DFT results

Ag2CdSnSe2S2 (C2) | r2SCAN+rVV10 | energy of formation -0.41 eV per atom
Ti3Pt2C2 (P63mc) | r²SCAN | density 10.48 g/cm³ | energy above competing phases 93 meV/atom | cohesive energy 6.70 eV/atom | states at Fermi level 0.39 per eV per atom
La3CuO3Se2 (P4/nmm) | HSE06 | theoretical band gap 2.73 eV
LaMn3(IO3)(SeO3)7 (P1) | HSE06 (remark: the magnetic order is undecided) | net moment 0.08 μB per atom
Zn15Ni13Co2O30(OH)2 (Cm) | r2SCAN+U | volume 9.4 Å³ per atom
Ni2GaSi3 (Pn-3m) | r²SCAN | density 5.64 g/cm³ | energy above competing phases 10 meV/atom | cohesive energy 4.73 eV/atom | states at Fermi level 0.17 per eV per atom
CaLaMgFeO6 (Pc) | r2SCAN+rVV10 | bulk modulus 163 GPa
CuHgZn2InS5 (P1), neutral Cu vacancy | r²SCAN | change of the net moment by a vacancy 0.00 μB
Bi2Se2S (Pnma) | r2SCAN+rVV10 | binding energy of a hydrogen-like acceptor 3.8 meV | orbital radius of a hydrogen-like acceptor 33.2 Å | binding energy of a hydrogen-like donor 3.0 meV | orbital radius of a hydrogen-like donor 34.9 Å | static permittivity that screens a point charge 60.1
In6S7 (P21/m) | HSE06 | energy of formation -0.62 eV per atom
Ti16V7SiO40 (P-1) | r2SCAN+U | energy of formation -3.03 eV per atom
Lu2TiTa2Si4 (P41212) | r²SCAN | bulk modulus 152 GPa
Mg4TeSe3 (P-6m2) | r²SCAN | shear modulus 32 GPa | Young's modulus 82 GPa
Cd4ZnBe3S8 (Pc) | r2SCAN+rVV10 | volume 19.6 Å³ per atom
Ti2Ge3As (Amm2), (100) surface | r²SCAN | work function 4.45 eV
GdY16ScGa6O36 (Cm) | r²SCAN (remark: the magnetic order is undecided) | largest atomic moment 6.85 μB | magnetisation 0.10 T | lead of parallel spins over the best other order 0.0 meV per magnetic atom
Na2Sc2Hg3 (I4/mmm) | r2SCAN+rVV10 | mean surface energy of the equilibrium shape 0.53 J/m² | share of the equilibrium shape on its main form of face 57 % | flatness of the equilibrium shape 3 | elongation of the equilibrium shape 1 | formation energy of a 5 nm particle -0.213 eV per atom
Cs2HfCl6 (Fm-3m) | HSE06+D3 | energy of formation -2.32 eV per atom
BaAgC4 (P6/mmm) | r2SCAN+rVV10 | energy of formation -0.16 eV per atom
chalcopyrite LiInTe2 (102) | r²SCAN | surface energy 0.36 J/m²
Hf3S4 (P63/mmc) | r²SCAN (remark: the magnetic order is undecided) | largest atomic moment 0.23 μB | magnetisation 0.00 T | size of the spin polarisation at Fermi level 0.00 % | lead of parallel spins over the best other order -5 meV per magnetic atom
kagome Fe3Sn2 (R-3m) | r²SCAN | energy of formation 0.07 eV per atom
Mg3Mn2Ti5N10 (Cm) | r²SCAN | cohesive energy 5.59 eV/atom | states at Fermi level 0.203 per eV per atom
Zn2Be2Se3S (Pmn21) | r²SCAN | hole mass in the heaviest direction 1.92 mₑ | holes' distance to the next band at their edge 0.25 eV | holes' least distance to the next band, among the states near their edge 0.16 eV | distance from the holes' edge to the other spin's 0.00 eV
LaIr (I41md), (110) surface | r²SCAN (remark: perhaps lowered by a distortion) | surface energy 0.31 J/m²
BaHfAs2 (R-3m) | r2SCAN+rVV10 | net moment 0.00 μB per atom
Ti4GaGe (Pmma) | r²SCAN (remark: the magnetic order is undecided) | net moment 0.08 μB per atom
W3Te4 (11-23) (R-3) | r2SCAN+rVV10 | work function 5.06 eV
CeSc2In9(BO3)12 (P3) | r²SCAN (remark: the magnetic order is undecided) | net moment 0.02 μB per atom
BeIn2S4 (Pc) | r2SCAN+rVV10 | energy of formation -0.86 eV per atom
Sb2Te2S (R-3m) | r2SCAN+D4 | exfoliation energy 16.0 meV/Å² | exfoliation energy without the dispersion term 5.3 meV/Å²
CaPt2Ga2 (103) (I4/mmm) | r²SCAN | work function 4.15 eV